DFT results

* Ag$_2$In$_3$MgSr$_2$ [I4mm]: GGA-PBE (remark: doubtful: it includes the strain energy of another functional's geometry) energy of mixing from SrMg2Ag and SrIn2Ag in the P4/mmm structure -8.617 meV/atom
* AgInMgSr [I4/mmm]: MACE-MPA-0 (machine-learned potential) (remark: doubtful: the cell and its end members may not have kept one structure) energy of mixing from SrMg2Ag and SrIn2Ag in the P4/mmm structure -24.06 meV/atom